First-principles data

Calculations on the elementary step CH3OH* → CH3O* + H* on the Ir(111) surface precovered by 2.5 Me-amd nm⁻² (1.61 nm² cell, Me-amd: N,N'-dimethylacetamidinate) with rev-vdW-DF2 yield a breaking O-H bond distance at the TS of 1.39 angstrom, a magnitude of the imaginary frequency at the transition state in the rigid-slab approximation of 985 1/cm, a Q_ads^TS (Bader, net) of -0.25 e and a zero-point energy correction to the forward activation energy of -0.18 eV.